DFT results

| Formula | Space group | System | Theory | Remark | Result |
|---|---|---|---|---|---|
| AgBS₂ | I4̄2d, tetragonal | - | r2SCAN | - | density 4.70 g/cm³; formation energy ΔEcp relative to the most competing phases 47 meV/atom; energy of cohesion 4.05 eV per atom |
| Ge₆Os₇Sc₄ | Im3̄m, cubic | - | r2SCAN | - | shear modulus G 92 GPa; Young's modulus (Y) 239 GPa |
| AlIn₄N₅ | P2₁, monoclinic | - | r2SCAN | - | cell volume per atom 14 Å3/atom |
| CsAsSeS5 | Pnma | - | r2SCAN+rVV10 | - | density 3.18 g/cm³; formation energy ΔEcp relative to the most competing phases 40 meV/atom; energy of cohesion 3.12 eV per atom |
| AuCa₂Cu₆O₂₄Pt₇ | P1̄, triclinic | - | r2SCAN+U | - | ΔHf -1.0 eV per atom |
| BGaMgO₄ | Imma, orthorhombic | (112) facet | r2SCAN | perhaps lowered by a distortion | surface formation energy 0.2 J/m² |
| BaK₂SiTe₄ | P4̄2₁c, tetragonal | - | r2SCAN | - | ΔHf -1.1 eV per atom |
| N₂NbTi | I4₁/amd, tetragonal | - | r2SCAN | - | cell volume per atom 10 Å3/atom |
| C₃O₈Sc₁₀ | R3̄m, rhombohedral | - | r2SCAN | - | density 4.17 g/cm³; formation energy ΔEcp relative to the most competing phases 87 meV/atom; energy of cohesion 6.79 eV per atom; electronic DOS g(EF) 0.17 per eV per atom |
| MoBe2 | P63/mmc | - | r2SCAN | - | shear modulus G 169 GPa; Young's modulus (Y) 398 GPa |
| Al₂CaO₁₂Ta₂Zn₃ | Pn3̄, cubic | neutral Va_O, at the O-rich extreme | r2SCAN | - | energy of formation 5.9 eV |
| O₄₈Ti₁₉V₄ | C2/m, monoclinic | - | r2SCAN+U | - | cell volume per atom 11 Å3/atom |
| AcWO4Cl | C2/m | Cl vacancy | r2SCAN, against HSE06's band edges | - | donor ionization energy ΔED from the conduction band edge 0.81 eV; distance of the deepest charge transition level from the closer band edge 0.81 eV |
| MoNi₆Si | Fm3̄m, cubic | - | r2SCAN | - | ΔHf -0.1 eV per atom |
| Cu4Te | P-3 | (0001) surface | r2SCAN | - | E_vac − EF 4.7 eV |
| Al₇As₉Ga₂ | P31m, trigonal | S_As | a hydrogen-like model (on r2SCAN+rVV10's band mass) | a hydrogen-like estimate | HSE06 depth of the defect's deepest level from the nearer band edge 0.04 eV; HSE06 sulfur donor ionization energy 0.04 eV |